DFT results

Q: What does r2SCAN give for CoK3H6 [Fm-3m]?
A: The E_form is -0.30 eV atom⁻¹.

Task: estimate the r²SCAN+U result for TiFeB2O6 [P-1].
Answer: E_form -2.59 eV atom⁻¹

Q: What does r²SCAN+U give for FeCuErSrO5 [P4mm]?
A: The E_form is -2.51 eV atom⁻¹.

Task: estimate the r2SCAN result for V3Ti2N5 [C2/m].
Answer: E_form -1.55 eV atom⁻¹